DFT results

Compound  Symmetry  System  Theory  Remark  Result
gaseous AlH2(tBu)  -  name: (tert-butyl)dihydridoaluminium  r2SCAN-D4//ωB97X-D3(BJ)  this method's mean absolute error is over its lab check's limit  vertical ionization potential 8.67 eV
zinc oxide (ZnO)  -  Si_Zn–v_Zn center, charge +2, spin 1, about Cs symmetry, nucleus: Zn with 4 O at 1.93 to 2.01 Å, 2.01 Å from the atom with the most spin, mean of 2 alike  DD-PBE0 on HSE06 geometries  the isotropic part lacks core polarization  a_iso(⁶⁷Zn) -8.84 MHz; ⁶⁷Zn anisotropic hyperfine constant b (A∥ = a + 2b) 1.11 MHz
Cu occupying a single Al vacancy 2.7 Å below the γ-TiAl(110) surface with Al termination  -  indices of the four-atom cell  BEEF-vdW on rescaled rev-vdW-DF2 geometries  the same calculation in rev-vdW-DF2 missed its lab check on pure metals  ΔE_sub (Cu from Cu(s), Al to Al(s)) 0.69 eV; energy change on moving the impurity to this site from an equivalent site 5.5 Å below the surface -0.05 eV
the gas-phase dissociation Hthd⁻ → (CH3)2CC(OH)CHC(O)C(CH3)3⁻ + CH3  -  parent molecule: 2,2,6,6-tetramethyl-3,5-heptanedione (enol)  ωB97M-V//ωB97X-D3(BJ)  not checked against measurements; more diffuse functions might bind the anion more; the ion is at best metastable; a dipole-bound anion wouldn't show in this basis  dissociation energy at 0 K 1.29 eV
α-cristobalite SiO2(101) with 4.9 single silanols per nm²  -  C atom (in C2H8NSi; bonded to 2 H, N and C) of the adsorbed product of the step O-SiH2(NEt2)* → O-SiH2(NHEt)* + CH2=CH2 (earlier: SiH2(NEt2)2 binds at O-H and loses NEt2 as HNEt2), coverage 0.61 per nm²  HSE06 ΔSCF on r2SCAN+rVV10 geometries  its lab check passed, but had no case like this; the product may have lower forms  binding energy Eb of the carbon 1s level with respect to the vacuum level of the surface without adsorbates (calibrated to one measured line) 291.74 eV
glassy Ga2O3  -  Ga atom (neighbours O at 1.85, 1.90, 1.93, 1.96 and 2.13 Å; nearest metal Ga at 2.78 Å; 4.44 Å from the defect) at an O vacancy (charge +1; the missing O was bonded to 2 Ga; nearest metals Ga at 1.8 Å, Ga at 1.9 Å, Ga at 2.6 Å, Ga at 3.6 Å and Ga at 3.6 Å)  LAK on r2SCAN geometries  a learned potential made the glass; the structure isn't a minimum in HSE06; this form is never the stable one in HSE06  s-orbital spin population in the atom's PAW sphere 0.002 electrons; atomic p spin population (PAW sphere) 0.001 electrons; on-site d spin population (PAW sphere) 0.001 electrons
monoclinic (P21/c) ZrO2 with Ta on 12.5% of the cation sites and N on 6.25% of the anion sites  -  stress-free, one quasi-random Zr28Ta4O60N4 cell  HSE06 on r2SCAN+rVV10 geometries  not checked against measurements  HOMO offset relative to the polar orthorhombic Pca2_1 phase, with levels aligned at the anions -0.03 eV; conduction band minimum relative to that of the polar Pca21 phase (aligned at the anions) -0.09 eV
Si(110) surface with all other sites capped by H  -  band of the umbrella of GeH3 bonded to Ge (one mode per cell) at the reacting site before the step GeH3* → GeH* + H2(g) (at two bonded surface atoms (Ge-GeH3 and Ge-H)), 1.3 nm² cell  PBEsol  -  band position (harmonic approximation) 735 1/cm
the reaction CH3NCH2* → CH3NCH* + H* on Co(0001)  -  -  optB88-vdW//rev-vdW-DF2  not checked against measurements  reaction energy with each species adsorbed separately -0.38 eV
H3O⁺-assisted cleavage of the In–O bond by HF in water for the In(OH)2(H2O)-OIn(OH)2(H2O) cluster model of In2O3  -  3 further explicit waters, etchant at 1 mol/L, its parts already together, a path on which the metal first binds the new group  LC-ωPBE-D3(BJ)/SMD//B3LYP-D4  this method missed its lab check; the change with temperature is unreliable; the metal has fewer neighbors than in many solids, so may react far more easily than its film; the metal may hold too few waters; ωB97M-V's barriers on metals are below measured ones; forms with a further bridge, which can be much lower, were left out  log₁₀(k_TST/s⁻¹) per bond (80 °C, [preassociated etchant] = 1 M) 3.4
gas-phase dissociation Si(OMe)(OEt)⁺ → Si(OEt) + OCH3⁺ (rearranged)  -  -  ωB97M-V//ωB97X-D3(BJ)  not checked against measurements  dissociation energy at 0 K 3.48 eV
an isolated pair of neutral Pd and Ag atoms  -  lowest electronic state found, spin-unrestricted  scalar-relativistic r2SCAN  -  expectation value of S² at a separation of 1.4 Å 0.76; expectation value of S² at a separation of 1.5 Å 0.75; expectation value of S² at a separation of 1.6 Å 0.75; expectation value of S² at a separation of 1.8 Å 0.75; expectation value of S² at a separation of 2 Å 0.76; expectation value of S² at a separation of 2.2 Å 0.75
isolated neutral Na–Ca atom pair  -  lowest electronic state found, spin-unrestricted  scalar-relativistic r2SCAN  -  2M_S at R = 2.8 Å 1; 2M_S at R = 3 Å 1; 2M_S at R = 3.25 Å 1
gas-phase reaction CrCp2 → CrCp + Cp  -  -  r2SCAN-D4//PBE0-D3(BJ)  not checked against measurements; a ground state's spin is unsure  bond dissociation enthalpy at 298 K 393.1 kJ/mol
interstitial H2 in amorphous In-Ga-O (In:Ga = 1:1)  -  -  HSE06 (relaxed in HSE06)  a learned potential made the glass; not checked against measurements  std. dev. among sites neighboring voids of the lowest single-hop activation barrier from H2 to one metal-coordinated H plus a hydroxyl (charge 0) 0.11 eV; H2 migration barrier standard deviation (lowest single hop per site, over sites next to voids, defect charge 0) 0.39 eV
WCl4⁻ formation by gas-phase elimination of atomic O from WOCl4⁻  -  -  ωB97M-V//ωB97X-D3(BJ)  not checked against measurements; unsure, as CCSD(T) disagrees  dissociation energy at 0 K 7.37 eV
WOI3 on tetragonal WSi2(112) with Si termination  -  -  detailed balance with unit sticking on optB88-vdW//rev-vdW-DF2  the same calculation in rev-vdW-DF2 missed its lab check on binding energies; the surface itself rearranges; some starts fell apart, so it may be short-lived  log10 of the desorption rate constant in s⁻¹ at 200 °C -18.7; log10 of the desorption rate constant in s⁻¹ at 300 °C -12.1; log10 of the desorption rate constant in s⁻¹ at 400 °C -7.4
splitting of chemisorbed SiHF2 into adsorbed SiHF and a fluorine adatom on Si-terminated NbSi2(10-12)  -  -  optB88-vdW//rev-vdW-DF2  the same calculation in rev-vdW-DF2 missed its lab check  forward activation barrier from the adsorbed reactant 0.40 eV
fluorinated α-Al2O3(1-102), with 8.2 terminal F and 8.2 bridging F per nm²  -  etch step *AlF3 + HCl(g) → *AlF3-Cl + H (on 1 O) (HCl splitting its H-Cl bond), 1.22 nm² cell  r2SCAN+rVV10  the saddle covers only a later part of the step; the surface is metastable, as it has a lower form; charges from the smooth valence density  AIM atomic charge of the reacting O at the TS geometry -1.56 e; AIM atomic charge of the reacting Al at the TS geometry 2.52 e; AIM atomic charge of the reacting Cl at the TS geometry -0.49 e; AIM atomic charge of the reacting H at the TS geometry 0.46 e
surface reaction Rh(C2H5)F2_ads → RhF2_ads + C2H5_ads at the Al/Rh-terminated (110) surface of RhAl  -  -  r2SCAN+rVV10//rev-vdW-DF2  this method puts whole depositions too far uphill  reaction energy with each species adsorbed separately 0.57 eV
aluminum nitride (AlN)  P6_3mc, #186  I2-type BSF on (0001), with 10×10²⁰ free holes per cm³  LDA on r2SCAN geometries  not checked against measurements  planar fault energy 198 mJ/m²
tetragonal barium titanate  -  Cl_i, with the pure elements as reservoirs  r2SCAN with HSE06 band edges  the perfect host is probably unstable at 0 K; a lower state may be missing; the guest may have taken a host atom's site; not checked against measurements  ΔHf (EF = E_VBM + Eg/2) 3.61 eV; energetically most favorable charge state, Fermi level halfway between VBM and CBM 1 e
the reaction CH2CO* → CH2C* + O* on Rh(111)  -  -  RPBE//rev-vdW-DF2  not checked against measurements  reaction energy with each species adsorbed separately -0.20 eV
Os2Al3  I4/mmm  randomly placed Al atoms on Os sites, 6.0 per 100 lattice sites, or 15% of the Os sites, atoms at rest, averaged over directions  r2SCAN + Kubo-Greenwood on PBEsol geometries  not checked against measurements; spin-orbit coupling, which is left out, would probably raise it  ρ0 236 micro-ohm cm; ratio of residual resistivity ρ0 to defect content 39 μΩ cm per % of sites